Cl/Si(100)-(2×1) (1 ML, one Cl per dimer atom), surface Cl atom (bonded to Si, and to C of the adsorbate; 0.1 Å above the adsorbate-free surface's top heavy atom) beside intact adsorbed CH2, at a coverage of 0.85/nm² by r²SCAN on r²SCAN+rVV10 geometries (remark: at best metastable, as a reacted form is lower) -> Bader effective charge of chlorine in the ground state -0.37 e, atoms-in-molecules (AIM) charge on Cl with the core vacancy present and its charge counted 0.13 e
aminated (001)-oriented monoclinic HfO2 with surface densities of 3.8 nm⁻² for bridging NH2 and 3.8 nm⁻² for bridging OH, Cl atom (bonded to B; accepting an H bond from N; one of 2 alike) of intact adsorbed BCl3, at a coverage of 0.95/nm² by r²SCAN on r²SCAN+rVV10 geometries (remark: the surface is metastable, as it has a lower form) -> Bader effective charge of chlorine in the ground state -0.72 e, atoms-in-molecules (AIM) charge on Cl with the core vacancy present and its charge counted 0.03 e, increase in the adsorbate's Bader electron population with the core hole (an overestimate of the charge transfer) 0.15, spread of initial-state Cl 2p3/2 binding-energy shifts over like sites (maximum minus minimum) 0.22 eV
non-crystalline SiO2 carrying 4.1 OH per nm² of surface, Cl atom (in ClSb; bonded to Sb) of the adsorbed product of the step O-H* + O-SbCl2* → (O)2SbCl* + HCl (earlier: SbCl3 binds at O-H and loses Cl as HCl), at a coverage of 0.69/nm² by r²SCAN on r²SCAN+rVV10 geometries (remark: one small patch, and a learned potential made the glass; the surface is metastable, as it has a lower form; the product may have lower forms; less sure, as electrons probably drifted into a level that the hole pulls down) -> atoms-in-molecules (AIM) charge on Cl with the core vacancy present and its charge counted 0.12 e, increase in the adsorbate's Bader electron population with the core hole (an overestimate of the charge transfer) 0.21
(111)-oriented CoSi2 with a bare surface ending in the atomic planes Si, Co, Si, Cl atom (bonded to Ga, and to Si of the surface; one of 2 alike) of intact adsorbed GaCl3, at a coverage of 0.91/nm² by r²SCAN on r²SCAN+rVV10 geometries (remark: partly dissociated, with a bond stretched by over 18%; at best metastable, as a reacted form is lower) -> Bader effective charge of chlorine in the ground state -0.69 e, atoms-in-molecules (AIM) charge on Cl with the core vacancy present and its charge counted -0.07 e, increase in the adsorbate's Bader electron population with the core hole (an overestimate of the charge transfer) 0.49
Si0.5Ge0.5(100), with OH on each dimer's Si and H on its Ge, on alternate sides of the row, Cl atom (bonded to Al; one of 3 alike) of intact adsorbed AlCl3, coverage 0.82 per nm² by r²SCAN on r²SCAN+rVV10 geometries (remark: one random arrangement of the alloy) -> Bader effective charge of chlorine in the ground state -0.81 e, atoms-in-molecules (AIM) charge on Cl with the core vacancy present and its charge counted 0.01 e, increase in the adsorbate's Bader electron population with the core hole (an overestimate of the charge transfer) 0.10, spread of initial-state Cl 2p3/2 binding-energy shifts over like sites (maximum minus minimum) 0.34 eV